DFT results

formula	symmetry	case	method	computed band gap [eV]	measured
PdPtTi10	C2/m	-	HSE06 hybrid DFT	0.00	-
C4HfNbTa2(11-20)	R3m	4.8 Å film	HSE06 hybrid DFT	0.00	-
YNi2Zn4	I4/mmm	-	DFT (PBEsol)	0.00	-
AuNi2Pt3(110)	P4/mmm	3.9 Å film	PBEsol+SOC	0.00	-
RbAlSe2	C2/c	-	HSE06 hybrid DFT	3.60	-
ordered Hf0.75Ti0.25As	P3m1	-	HSE06 hybrid DFT	0.00	-
CoNi5Rh4(110)	C2/m	10.5 Å film	HSE06 hybrid DFT	0.00	-
CoNiTe4(010)	C2/m	5.7 Å film	DFT (PBEsol)	0.00	-
CrLaOSe2(010)	C2/m	5.8 Å film	HSE06 hybrid DFT	0.98	-
strontium peroxide(100)	Immm	18.9 Å film	PBEsol+D3(BJ)	1.73	-
As4BGa2In	R3m	-	HSE03	0.00	-
silver sulfide(001)	P2_12_12_1	10.6 Å film	r2SCAN meta-GGA	0.41	bulk Ag2S (P21/c): band gap 1.1 eV (approximate)
dinickel silicide(010)	Pmmn	9.4 Å film	r2SCAN meta-GGA	0.00	bulk Ni2Si (Pnma): band gap 0 eV (metallic, no gap)
lithium thioindate(100)	Pna2_1	10.3 Å film	GW (G0W0 from r2SCAN)	3.96	bulk LiInS2 (orthorhombic, Pna21): band gap 3.57 eV (direct)
platinum disulfide	R-3m	-	HSEsol	1.56	PtS2 (P-3m1): band gap 0.95 eV
Hg2STe3Zn2	Cm	-	r2SCAN+D4	0.24	-
CaNa3S4Y	P-43m	-	DFT-LDA	2.78	-
GaInSe2Te2Zn	C2	-	B3LYP	2.05	-
1T-calcium iodide	-	nanosheet, 2 layers	HSE06+D3	5.00	bulk CaI2 (P-3m1): band gap 6.0 eV
IrNb	-	slab model of the (101) surface, about 9 Å thick, with Ta for the outermost Nb	HISS	0.00	-
Ge2NiSr(11-20)	R-3m	4.0 Å film	HSE06 hybrid DFT	0.00	-
Ca5MgSTe5	Cm	-	PBE0	3.07	-
Zn2Si2P3Sb	C2	-	HSE06 hybrid DFT	1.58	-
LaNiGe	P63/mmc	-	DFT (PBEsol)	0.00	-